Calculated properties

Calculations on rhombohedral Ba2BeAl2Si3O12 [R3] with G0W0 with spin-orbit coupling yield a calculated VBM–CBM gap of 7.48 eV.
Calculations on monoclinic TaSbO5 [P21/c] with the study of doping limits (r2SCAN, against HSE06's band edges) yield an E_C − E_F at the n-type doping limit of -1.19 eV.